First-principles data

Calculations on tetragonal (P42/nmc) Hf0.5Zr0.5O2 with Gd on 6.25% of the cation sites and compensating vacancies on 1.56% of the O sites (stress-free, one quasi-random Hf15Zr15Gd2O63 cell) with r²SCAN+rVV10 (remark: the tetragonal cell is distorted, and is tetragonal only on average; the cell is held, and may deform if free; the atoms moved further after the cell was relaxed, which leaves some stress) yield an effective polar phonon frequency ω$_{eff}$ of 220 1/cm.
Calculations on P42/nmc-phase Hf$_{0.5}$Zr$_{0.5}$O$_{2}$ whose cation sites are 6.25% Sc and whose anion sites are 3.12% F (relaxed lattice parameters and positions (zero stress), one Hf$_{15}$Zr$_{15}$Sc$_{2}$O$_{62}$F$_{2}$ SQS, no configurational averaging) with r²SCAN+rVV10 (remark: the cell is held, and may deform if free) yield an effective polar phonon frequency ω$_{eff}$ of 180 1/cm.
Calculations on Ti-substituted HfO$_{2}$ with the tetragonal P42/nmc structure and an Ti cation fraction of 18.8% (relaxed lattice parameters and positions (zero stress), one Hf$_{26}$Ti$_{6}$O$_{64}$ SQS, no configurational averaging) with r²SCAN+rVV10 (remark: the tetragonal cell is distorted, and is tetragonal only on average; the cell is held, and may deform if free) yield an effective polar phonon frequency ω$_{eff}$ of 211 1/cm.
Calculations on tetragonal (P42/nmc) HfO$_{2}$ co-doped with 6.25 at.% Al and 6.25 at.% Nb (cation basis) (relaxed lattice parameters and positions (zero stress), one Hf$_{28}$Al$_{2}$Nb$_{2}$O$_{64}$ SQS, no configurational averaging) with r²SCAN+rVV10 (remark: the tetragonal cell is distorted, and is tetragonal only on average; the cell is held, and may deform if free) yield an effective polar phonon frequency ω$_{eff}$ of 266 1/cm.